monoclinic Cu₂CdSnSe₂S₂ in C2 by r2SCAN => per-axis rms displacement of Cu atoms from equilibrium at 298 K 0.139 Å, per-axis rms displacement of Cd atoms from equilibrium at 298 K 0.127 Å, per-axis rms displacement of Sn atoms from equilibrium at 298 K 0.099 Å, per-axis rms displacement of Se atoms from equilibrium at 298 K 0.106 Å, per-axis rms displacement of S atoms from equilibrium at 298 K 0.106 Å
chalcopyrite In₀.₅Al₀.₅As, Alᵢ defect by HSE06 => (2+/+) thermodynamic transition level above the valence band edge 0.93 eV, (2+/+) thermodynamic transition level below the conduction band edge 0.71 eV, (+/0) thermodynamic transition level below the conduction band edge 0.10 eV
K3Ho3US8 in R-3m by r2SCAN+rVV10 (remark: 4f levels left out) => formation energy with SOC -2.107 eV atom⁻¹
rhombohedral Bi₆GeSe₁₀ in R-3m by r2SCAN + spin-orbit coupling (remark: The undoped crystal's own electrons and holes change the coefficient by 10 μV/K or more up to 10¹⁸ per cm³ at 300 K, up to 10¹⁹ at 600 K and up to 10²⁰ at 900 K, and the second set's often at heavier doping and lower temperature too. Those values, of which some even have their sign reversed, hang on the gap, and on giving electrons and holes the same relaxation time. r2SCAN usually makes a gap too narrow. HSE06 gives these bands a gap of 0.18 eV) => intrinsic c-axis conductivity normalised by the relaxation time τ at room temperature 0.021 ×10¹⁸ per Ω m s
monoclinic RbAuHfTe₃ in P2₁/m by r2SCAN+rVV10 => unsigned quadrupole coupling constant (QCC) of Au 51.2 MHz, highest ν_NQR(Au) 28.0 MHz, EFG asymmetry parameter η at the Hf site 0.16
orthorhombic Y₂Au₃Al₄Si₂ in Cmmm by r2SCAN => EFG asymmetry parameter η at the Si site 0.46
Pd2PtBi2 in R-3m by r2SCAN => EFG Vzz (Pt) -14.3 ×10²¹ V/m², EFG asymmetry parameter η at the Pt site 0.00
trigonal ThCu₂P₂ in P-3m1 by GW (G₀W₀@HSE06) => calculated Eg^dir 0.93 eV, calculated band gap with SOC 0.32 eV, calculated minimum direct band gap with spin-orbit coupling 0.93 eV
ferroelectric Sn₂P₂S₆ by MS2 => ΔEf -0.4 eV atom⁻¹
CsPbFe2Cl8 in P-1 by HSE06 => magnitude of the largest Fe magnetic moment within atomic spheres 4.06 Bohr magnetons, magnitude of the largest Cl magnetic moment within atomic spheres 0.18 Bohr magnetons
monoclinic Ti₄IrGa in C2/m, Mössbauer signal from 193Ir nuclei by r2SCAN => quadrupolar splitting for Ir -2.29 mm/s, EFG Vzz (Ir) -14.2 ×10²¹ V/m², EFG asymmetry parameter η at the Ir site 0.51
tetragonal CrFeRh₄Ga₂ in P4/mmm by r2SCAN + spin-orbit coupling => Cr orbital moment for magnetization along the c axis 0.029 Bohr magnetons, Fe orbital moment for magnetization along the c axis 0.057 Bohr magnetons, Rh orbital moment for magnetization along the c axis 0.007 Bohr magnetons, μ_orb of Cr (spins ∥ a) 0.011 Bohr magnetons, μ_orb of Fe (spins ∥ a) 0.059 Bohr magnetons, μ_orb of Rh (spins ∥ a) 0.010 Bohr magnetons
tetragonal K₂AuO₂ in I4/mmm by r2SCAN shifted to the HSE06 gap => 589 nm absorption coefficient due to k-conserving transitions 5.9 per μm
monoclinic Ag₂HgHF₆ in Pc by r2SCAN => net magnetization 0.080 T
orthorhombic In₂O₃ in Pbcn, Inᵢ defect, in the growth that favours it most by r2SCAN with HSE06 band edges (remark: further charges may be stable) => defect formation energy at the valence band maximum (q = +2) -1.06 eV, defect formation energy at the valence band maximum (q = +1) 1.36 eV
Cu2MgSnSe4 in I-4 by GW (G₀W₀@HSE06) => calculated band-gap energy 1.3 eV
hexagonal SrHgPb in P6₃mc by r2SCAN => EFG Vzz (Hg) 13.2 ×10²¹ V/m², EFG asymmetry parameter η at the Hg site 0.00
NiRh3Ga in Cmcm by r2SCAN => Curie temperature 187 K, Curie–Weiss θ 177 K
uvarovite (Ca₃Cr₂Si₃O₁₂), at 300 K by r2SCAN+U => 50% quantile of the κL-weighted phonon frequency distribution 71 cm^-1, 90% quantile of the κL-weighted phonon frequency distribution 206 cm^-1
tetragonal FeCo₅ in P4/mmm by r2SCAN + spin-orbit coupling => Fe orbital moment for magnetization along the c axis 0.056 Bohr magnetons, μ_orb of Fe (spins ∥ a) 0.060 Bohr magnetons
hexagonal EuReH₉ in P6₃/mmc by r2SCAN + spin-orbit coupling => magnetocrystalline anisotropy constant -1.54 MJ/m³, E_MCA -0.93 meV per magnetic atom
orthorhombic Sr₂ZnRhO₅ in Cmc2₁ by r2SCAN shifted to the HSE06 gap => 589 nm refractive index 1.71
monoclinic Y₂CoFeO₆ in C2/m by r2SCAN+U shifted to the HSE06 gap => RI (λ = 589 nm, close to the ac-plane normal) 2.37, refractive index at 589 nm nearly normal to the bc plane 2.39, n (λ = 589 nm, E at 6° to c) 2.43
tetragonal Zr₂IrAu in P4/mmm by r2SCAN => EFG Vzz (Ir) -4.16 ×10²¹ V/m², EFG asymmetry parameter η at the Ir site 0.00
rhombohedral CaIr(BO₃)₂ in R-3 by r2SCAN => modulus of the Ir atomic spin moment with SO coupling 0.11 Bohr magnetons
orthorhombic Sr₃GaP₃ in Cmce by HSE06 + spin-orbit coupling => undoped a-axis Seebeck coefficient at 600 K -494 μV/K, Seebeck coefficient along b at zero doping and T = 600 K -395 μV/K, intrinsic Seebeck coefficient along the c axis at 600 K -201 μV/K
trigonal ordered Ge₀.₅Si₀.₅O₂ in P3₁21, vanadium-on-Ge substitution, in the growth that favours it most by r2SCAN with HSE06 band edges => formation energy (EF = Eg/2) 0.42 eV
orthorhombic Rb₄AuO in Cmcm by r2SCAN+rVV10 => EFG Vzz (Au) 2.33 ×10²¹ V/m², EFG asymmetry parameter η at the Au site 0.95, unsigned quadrupole coupling constant (QCC) of Au 30.8 MHz, highest ν_NQR(Au) 17.6 MHz
cubic Sr₂Au₆Si in Fm-3m by r2SCAN => EFG Vzz (Au) -17.7 ×10²¹ V/m², EFG asymmetry parameter η at the Au site 0.00, unsigned quadrupole coupling constant (QCC) of Au 234 MHz, highest ν_NQR(Au) 117 MHz
NiRh9Pt2 in P4/mmm by r2SCAN + spin-orbit coupling => magnetocrystalline anisotropy constant -0.16 MJ/m³, E_MCA -0.081 meV per magnetic atom
cubic Ba₂InNbO₆ in Fm-3m, Va_O defect by r2SCAN with HSE06 band edges (remark: further charges may be stable) => ZPL position for hole capture by a center of charge 0 3.08 eV, reorganisation energy λ for hole capture by a centre of charge 0 1.28 eV, avg. phonon energy (h⁺ capture at q = 0) 45 meV, lower bound on the electron–phonon coupling strength (Huang–Rhys S) for hole capture at defect charge 0 28.1, ΔEb (classical, nonradiative hole capture, q = 0) 0.64 eV, PL peak position for radiative hole capture by the 0 charge state 1.80 eV
triclinic HgAuI₃ in P-1, Mössbauer signal from 197Au nuclei by r2SCAN+rVV10 => quadrupolar splitting for Au -3.86 mm/s, EFG Vzz (Au) -36.2 ×10²¹ V/m², EFG asymmetry parameter η at the Au site 0.16